DFT results

A missing phosphorus atom in K$_3$P (potassium phosphide) [P6$_3$/mmc, No. 194] was studied in a hydrogen-like model (on r²SCAN+rVV10's band mass) (remark: a hydrogen-like estimate), where its E$_C$ − E$_D$ equals 0.02 eV.

A missing phosphorus atom in K$_2$BeP$_2$ (potassium beryllium phosphide) [Cmc2$_1$, No. 36] was studied in r²SCAN+rVV10, against HSE06's band edges, where its E$_C$ − E$_D$ equals 1.63 eV, its acceptor CTL w.r.t. VBM equals 1.55 eV and its trap depth of the deepest defect level, relative to the nearest band edge equals 0.54 eV.